DFT results

formula & case & method & remark & quadrupole coupling C_Q of ⁶⁷Zn [MHz] \\
\hline
amorphous Ga-Zn-O with Ga:Zn = 1:5 & Zn atom (bonded to 4 O at 1.92 to 2.05 Å), pristine, quenched model 3 & LAK on r2SCAN geometries & such values missed their lab check; a learned potential made the glass & -18.9 \\